With LDA, we obtain for CaLaGeSn (Amm2) a formation energy from the elements of -0.74 eV/atom.